{"formula": "ZrHfPbBaO6", "sg": "Pmmm, No. 47", "xc": "MACE-MPA-0 (machine-learned potential)", "remark": "doubtful: the cell and its end members may not have kept one structure", "formation energy referenced to the P4/mmm phases of Ba2HfZrO6 and Pb2HfZrO6 [meV/atom]": -1.369}